Simulation summary

1. monoclinic Al₂As₄Ba₂Sr (C2/m, No. 12), (010) surface plane, d_slab = 4.2 Å: DFT-PBEsol E_vac − E_VBM 3.4 eV
2. rhombohedral CrGa₄ (R3̄m, No. 166), point defect W_Cr, 1 in every 5 substituted: DFT-PBEsol substitution energy 0.6 eV
3. orthorhombic CGeLaZn₂ (Cmcm, No. 63): DFT-PBEsol computed bandgap energy 0.0 eV
4. trigonal O₈SiSrV₂ (P3̄, No. 147), (101̄0) surface plane, d_slab = 4.6 Å: DFT-PBEsol CBM depth below vacuum 5.3 eV
5. monoclinic AlNbO₇Sc₂ (Cm, No. 8): r2SCAN+rVV10 atomic volume 13 Å3/atom
6. hexagonal AuBi₂Mg₆ (P6̄2m, No. 189), point defect V_Mg× (10-fold site), 27 atoms/cell: r2SCAN+SOC electronic density of states near the Fermi level (within about 0.4 eV) 0.323 states/eV per atom
7. TiRuO3 (R-3), neutral O vacancy, 40-atom cell, from the pure elements: SevenNet-0 (machine-learned potential) (remark: doubtful: it relaxed to a cell whose proportions differ from the given one's by over 8%) defect formation enthalpy ΔH_f 2.5 eV
8. tetragonal Ag₄As₂Ba (P4₂/mnm, No. 136), (001) surface plane, d_slab = 6.4 Å: PET-MAD-S 1.6 (machine-learned potential) specific surface energy 0.7 J/m2
9. monoclinic AsB₇P₄Sb₂ (Cm, No. 8), point defect V_P× (site 2 of 4), 28-atom cell, chemical potentials of the pure elements: DFT-PBEsol (remark: doubtful: the cell, or its vacuum, may be too small for this result) defect formation enthalpy ΔH_f 5.8 eV
10. trigonal H₆LiMnRbTl (P3m1, No. 156): DFT (LDA) net spin moment 0.2 μB per atom
11. monoclinic MgO₈P₂Sn (C2/m, No. 12), point defect Ge_P, 1 in every 6 substituted: r2SCAN+D3(BJ) computed maximum gap around the Fermi energy 2.806 eV, computed HOMO-LUMO energy gap ΔE_HL 0.963 eV
12. tetragonal FeMn₃Ni₄ (I4/mmm, No. 139): r2SCAN+rVV10 (remark: doubtful: it relaxed to a cell whose proportions differ from the given one's by over 8%) atomic volume 12 Å3/atom
13. orthorhombic Mo₄TaW₃ (Pmmm, No. 47), vanadium at the molybdenum position (next to 8 W), 1 in every 16 substituted: DFT-HSE06 substitution energy -0.3 eV
14. cubic GaGePt (F4̄3m, No. 216): MACE-MPA-0 (machine-learned potential) longitudinal sound velocity v_l (polycrystalline) 3.527 km/s, shear sound speed (polycrystalline) 1.455 km/s, elastic Debye temperature θ_D 186.5 K
15. monoclinic FeNi₃Pd₂Pt₂ (P2/m, No. 10): DFT-PBEsol longitudinal sound velocity v_l (polycrystalline) 5.166 km/s, shear sound speed (polycrystalline) 2.690 km/s, elastic Debye temperature θ_D 381.2 K
16. tetragonal Mo₃Nb₂Ta (P4/mmm, No. 123), (110) surface plane, d_slab = 4.5 Å: DFT-PBEsol electronic density of states near the Fermi level (within about 0.2 eV) 1.299 states/eV per atom
17. orthorhombic GeLaPt₂ (Pnma, No. 62), (100) surface plane, d_slab = 7.6 Å: DFT-HSE06 electronic density of states near the Fermi level (within about 0.2 eV) 0.492 states/eV per atom
18. monoclinic Pt₂SSe₅Ta (Cm, No. 8), sheet, 2 layers thick: rVV10 cleaving energy 0.5 J/m2
19. monoclinic AgAl₃Ga₂ (C2/m, No. 12): DFT-r2SCAN lattice constant a 4.951 Å, unit-cell edge length b 8.586 Å, c 9.411 Å, ρ 5.521 g/cm3, mean nearest-neighbour distance 2.823 Å, conventional unit cell angle β 99.20 deg
20. monoclinic Ge₂HfSi₆Ti₃ (C2, No. 5): SOGGA11 electronic density of states near the Fermi level (within about 0.4 eV) 0.359 states/eV per atom
21. Ga2Al2TeSe3 (P3m1): SCAN0 computed maximum gap around the Fermi energy 2.188 eV, computed HOMO-LUMO energy gap ΔE_HL 2.188 eV
22. tetragonal AgInTiZn (P4mm, No. 99): PET-MAD-S 1.6 (machine-learned potential) lowest zone-centre optic mode frequency (negative when imaginary) 76.58 cm^-1
23. Sc5GaN6 (C2/m): DFT (LDA) (remark: doubtful: it includes the strain energy of another functional's geometry) ΔE_f -2.0 eV/atom
24. hexagonal MoN₃Ta₂ (P6̄m2, No. 187): DFT-r2SCAN lattice constant a 2.924 Å, c 8.560 Å
25. rhombohedral HoLiSe₂ (R3̄m, No. 166), (112̄0) surface plane, d_slab = 4.0 Å: DFT-PBEsol specific surface energy 0.7 J/m2
26. ZnSnO3 (Pnc2), (010) surface, 15.6 Å film: DFT-PBEsol E_vac − E_VBM 6.0 eV
27. orthorhombic Ag₃Fe₅NiPt (Pmm2, No. 25): HISS computed bandgap energy 0.0 eV
28. orthorhombic Al₃CoCu₂Sc₂Zr (Amm2, No. 38), (010) surface plane, d_slab = 17.0 Å: DFT-HSE06 workfunction 3.3 eV
29. Hf6C5O (C2/m), neutral C vacancy (site 2 of 3), 36-atom cell: DFT-r2SCAN average displacement of first-nearest-neighbor atoms away from the defect site 0.086 Å, largest atomic shift in the host crystal 0.106 Å
30. monoclinic AgF₁₁FeZr₂ (C2/m, No. 12), point defect Y_Zr, 1 in every 4 substituted: r2SCAN+rVV10 net μ_spin per cell 9 μB, highest spin moment of any atom 3.952 μB
31. rhombohedral Se₆TaTiZr (R3, No. 146): rVV10 (remark: without LO-TO splitting) highest optical phonon frequency at Γ 264 cm^-1
32. SrSbO2Cl (Cmcm): DFT-PBEsol atomic volume 18 Å3/atom